Calculated properties

r2SCAN-D4//PBE0-D3(BJ) predicts that the gas-phase reaction B(CF3)3 → B(CF3)2 + CF3 (remark: not checked against measurements) has a bond dissociation enthalpy at 298 K of 389.1 kJ/mol.
r2SCAN+rVV10 gives a Si dangling bond (backed by two O and one Si) near the interface of SiO2 on Si(110) (1.4 Å into the amorphous SiO2 from interface 1, total charge 0, reaction: Si• + NH3 → Si-NH2 + H) (remark: one path at one site in one model; the released atom ends up bonded, not free; an end point may not be fully relaxed; more than one step, with one saddle converged; not checked against measurements) an energy of the transition state relative to the neutral dangling bond alone and NH3 in the gas of 0.17 eV.
DFT (r2SCAN) predicts that a Si dangling bond (backed by two N and one O) with added SH near the interface of Si4O5N2 on Si(001) (1.9 Å into the amorphous Si4O5N2 from interface 1) (remark: one site in one model; the site was built around H, so may be tight; a lower structure may be missing; not checked against measurements) has a binding energy (positive if bound) relative to a free SH radical (charge 0 before and after) of 3.48 eV, a binding energy (positive if bound) relative to a free SH radical (Fermi level at the VBM of Si) of 2.79 eV, a binding energy (positive if bound) relative to a free SH radical (Fermi level at mid-gap of Si) of 3.17 eV and a binding energy (positive if bound) relative to a free SH radical (Fermi level at the CBM of Si) of 3.48 eV.
r2SCAN+rVV10//rev-vdW-DF2 predicts that adsorbed AlHF2 on Al/Co-terminated CoAl(110) (remark: the same calculation in rev-vdW-DF2 missed its lab check; the slab's lower magnetic state isn't used) has an adsorption energy (negative if bound) of -3.05 eV and a formation energy (against Al(s), HF(g) and H2(g)) of -5.22 eV.
DFT (r2SCAN) gives a Na_Zr center in orthorhombic lead zirconate a unpaired electrons (charge -2) of 1 and a unpaired electrons (charge -3) of 0.0.
transition-state theory on ωB97M-V//r2SCAN+rVV10 gives the reaction O-H* + PH2(tBu) → O-PH2* + isobutane (PH2(tBu) = (tert-butyl)phosphine) on a-Al2O3 slab with 7.2 surface OH per nm² (1.11 nm² cell, gas at 10 Pa) (remark: r2SCAN+rVV10 missed its lab check on sticking probabilities; one patch of a glass that a learned potential made; other bonds change too; the slab has a lower form; with estimated vibrations) a log10 of the net rate per site in s⁻¹, ignoring competing reactions (150 °C) of -25.5, a log10 of the net rate per site in s⁻¹, ignoring competing reactions (250 °C) of -20.6, a log10 of the net rate per site in s⁻¹, ignoring competing reactions (350 °C) of -17.3 and a log10 of the net rate per site in s⁻¹, ignoring competing reactions (450 °C) of -14.8.
r2SCAN + dilute-defect thermodynamics predicts that interstitial Si in NbSi2 (space group P6222) (remark: not checked against measurements) has an effective formation energy at low temperature (stoichiometric crystal) of 3.18 eV.
scalar-relativistic r2SCAN predicts that an isolated pair of neutral Na and Ru atoms (lowest electronic state found, the interaction energy over the bare nuclei's repulsion) (remark: not checked against measurements) has a screening function (1.1 Å apart) of 0.00846, a screening function (1.2 Å apart) of 0.00598, a screening function (1.3 Å apart) of 0.00413, a screening function (1.4 Å apart) of 0.00286, a screening function (1.5 Å apart) of 0.00201 and a screening function (1.6 Å apart) of 0.00145.